First-principles data

Formula & Space group & Case & Theory & Remark & Result \\
\hline
m-hafnia & - & yttrium dopant on a hafnium site, charge +1, spin 1, about C1 symmetry, nucleus: O with 3 Hf at 2.04 to 2.16 Å, 2.7 Å from the atom with the most spin & HSE06 hybrid DFT & a lower, rearranged state exists & isotropic hyperfine interaction with the oxygen-17 nucleus -6.44 MHz; ¹⁷O anisotropic HFCC A$_{aniso}$ (A∥ = A$_{iso}$ + 2A_aniso) -6.31 MHz; ¹⁷O quadrupolar coupling constant C$_Q$ -1.38 MHz; asymmetry parameter η 0.62; local spin population from Voronoi analysis 0.073 electrons; s-projected spin magnetization within the atom's PAW sphere 0.002 electrons \\
IGZO & No. 10 & osmium dopant on a gallium site, Ga and Zn ordered in rows, charge +2, spin 1/2, about Cs symmetry, nucleus: O with 1 Os at 1.98 Å and 3 In at 2.25 to 2.28 Å, 1.98 Å from the atom with the most spin & r²SCAN on HSE06 geometries & in a test radical the isotropic part was over 25% off the all-electron value & isotropic hyperfine interaction with the oxygen-17 nucleus -7.62 MHz; ¹⁷O anisotropic HFCC A$_{aniso}$ (A∥ = A$_{iso}$ + 2A_aniso) -9.33 MHz \\
disilicon dinitride oxide & No. 36 & defect pair of an aluminum dopant on a silicon site and a nitrogen vacancy, charge +1, spin 1/2, about C1 symmetry, nucleus: O with 2 Si at 1.59 to 1.66 Å, 1.59 Å from the atom with the most spin & PBEsol on HSE06 geometries & this charge is never the stable one; not fully relaxed & isotropic hyperfine interaction with the oxygen-17 nucleus -24.2 MHz; ¹⁷O anisotropic HFCC A$_{aniso}$ (A∥ = A$_{iso}$ + 2A_aniso) -7.07 MHz; ¹⁷O quadrupolar coupling constant C$_Q$ -5.29 MHz; local spin population from Voronoi analysis 0.046 electrons \\
alpha-quartz silicon dioxide & No. 154 & defect pair of a carbon dopant on an oxygen site and a carbon dopant on a silicon site, charge +1, spin 1/2, about C1 symmetry, nucleus: O with 1 C at 1.33 Å and 1 Si at 1.67 Å, 1.33 Å from the atom with the most spin & PBEsol on HSE06 geometries & - & isotropic hyperfine interaction with the oxygen-17 nucleus -8.20 MHz; ¹⁷O anisotropic HFCC A$_{aniso}$ (A∥ = A$_{iso}$ + 2A_aniso) -30.1 MHz; ¹⁷O quadrupolar coupling constant C$_Q$ -8.91 MHz; local spin population from Voronoi analysis 0.169 electrons \\
monoclinic zirconium dioxide & No. 14 & carbon dopant on an oxygen site, charge -1, spin 1/2, on the O site with 4 Zr at a mean 2.21 Å, about C1 symmetry, nucleus: O with 4 Zr at 2.14 to 2.32 Å, 2.69 Å from the atom with the most spin & HSE06 hybrid DFT & this charge is never the stable one & isotropic hyperfine interaction with the oxygen-17 nucleus -16.9 MHz; ¹⁷O anisotropic HFCC A$_{aniso}$ (A∥ = A$_{iso}$ + 2A_aniso) -5.26 MHz; ¹⁷O quadrupolar coupling constant C$_Q$ -0.82 MHz; asymmetry parameter η 0.40; local spin population from Voronoi analysis 0.035 electrons; s-projected spin magnetization within the atom's PAW sphere 0.002 electrons \\
sapphire (aluminum oxide) & - & zinc dopant on an aluminum site, charge +1, spin 1, about C3 symmetry, nucleus: O with 4 Al at 1.87 to 1.99 Å, 2.63 Å from the atom with the most spin, mean of 3 alike & HSE06 hybrid DFT & - & isotropic hyperfine interaction with the oxygen-17 nucleus -3.22 MHz; ¹⁷O anisotropic HFCC A$_{aniso}$ (A∥ = A$_{iso}$ + 2A_aniso) -4.78 MHz; ¹⁷O quadrupolar coupling constant C$_Q$ 1.50 MHz; asymmetry parameter η 0.82; local spin population from Voronoi analysis 0.054 electrons; s-projected spin magnetization within the atom's PAW sphere 0.001 electrons \\
bixbyite In2O3 & Ia-3 & Ga on In's site, charge +1, spin 1/2, on the In site with 6 O at a mean 2.18 Å, about C1 symmetry, nucleus: O with 1 Ga at 2.13 Å and 2 In at 2.23 to 2.34 Å, with the most spin & HSE06 hybrid DFT & - & isotropic hyperfine interaction with the oxygen-17 nucleus -43.2 MHz; ¹⁷O anisotropic HFCC A$_{aniso}$ (A∥ = A$_{iso}$ + 2A_aniso) -113 MHz; ¹⁷O quadrupolar coupling constant C$_Q$ -12.7 MHz; asymmetry parameter η 0.11; local spin population from Voronoi analysis 0.751 electrons; s-projected spin magnetization within the atom's PAW sphere 0.011 electrons \\
β-Ga2O3 & C2/m & Zn on Ga's site, charge +1, spin 1, on the Ga site with 4 O at a mean 1.84 Å, about Cs symmetry, nucleus: O with 2 Ga at 1.91 to 2.04 Å and 1 Zn at 2.01 Å, with the most spin, mean of 2 alike & DD-PBE0 on HSE06 geometries & - & isotropic hyperfine interaction with the oxygen-17 nucleus -35.9 MHz; ¹⁷O anisotropic HFCC A$_{aniso}$ (A∥ = A$_{iso}$ + 2A_aniso) -56.4 MHz; ¹⁷O quadrupolar coupling constant C$_Q$ -9.85 MHz; local spin population from Voronoi analysis 0.722 electrons \\